B$_{2}$MoNb (space group Amm2) by optB88-vdW => density of states within about 0.2 eV of the Fermi level 0.403 states/eV per atom, mean Fermi velocity 5.317 10⁵ m/s
ordered TiSi$_{0.5}$Ge$_{0.5}$ (space group P2/m) by LDA (VWN) => density of states within about 0.2 eV of the Fermi level 0.616 states/eV per atom
CaMgTe$_{2}$ (space group R$\bar{3}$m) by r2SCAN => hole mass (harmonic mean over directions) 0.368 m_e
HfSe$_{6}$Sn$_{2}$ (space group R$\bar{3}$) by vdW-DF-cx => density of states within about 0.4 eV of the Fermi level 0.320 states/eV per atom
AgAu$_{4}$Cu$_{3}$Sc$_{4}$ (space group I4mm) by HISS => density of states within about 0.4 eV of the Fermi level 0.266 states/eV per atom, energy of mixing from ScAuAg and ScAuCu in the P4/mmm structure 8.448 meV/atom
Ti6Ga2N (space group I4/mmm) by PBEsol => lowest optical phonon at the zone centre (negative if imaginary) 125.3 cm⁻¹
TaRhPb (space group F-43m) by HSE06 => calculated band gap 1.53 eV
Ta$_{4}$W$_{5}$ (space group C2/m), fixed W$_{5}$Mo$_{4}$ cell by HSE06 => calculated band gap 0.00 eV
K6OTe2 (space group Fm-3m) by N12 => hole mass (harmonic mean over directions) 0.684 m_e
ordered Sn$_{0.125}$Si$_{0.875}$ (space group P$\bar{4}$m2), biaxial ε$_{∥}$ = +0.5%, (001) plane by PBEsol => energy relative to the unstrained cell 0.468 meV/atom, mean in-plane stress, positive in tension 0.729 GPa
BIn$_{3}$O$_{3}$ (space group P6$_{3}$/m) by MACE-MPA-0+D3(BJ) (machine-learned potential) (remark: doubtful: it relaxed to a cell whose proportions differ from the given one's by over 8%) => volume 17.1 Å³ per atom
GaMg$_{2}$ (space group P$\bar{6}$2m) by TM => density of states within about 0.2 eV of the Fermi level 0.301 states/eV per atom